LiOsWO6 (P321) by HSE06 → net magnetic moment 0.00 μB per atom
monoclinic MoO2, non-spin-polarized by r2SCAN+U+rVV10 → density 6.49 g/cm³, states at Fermi level 0.137 per eV per atom [experiment: MoO2 (distorted rutile, P21/c): density = 6.47 g/cm³]
ZnInSnN3 (Cm, no. 8) by r2SCAN → net magnetic moment 0.00 μB per atom
B33 ZrAl by PBEsol → volume 19.2 Å³ per atom
B2 LaTl by PBE → net magnetic moment 0.00 μB per atom
Cs2TeO3 (P321, no. 150) by r2SCAN+rVV10 → net magnetic moment 0.00 μB per atom
tavorite-type NaFe(SO4)F by r2SCAN → volume 11.8 Å³ per atom
Ca3Ti2Ir2O12 (P1, no. 1) by r2SCAN+rVV10 → density 6.00 g/cm³, energy above competing phases 62 meV/atom, cohesive energy 5.94 eV/atom, states at Fermi level 0.24 per eV per atom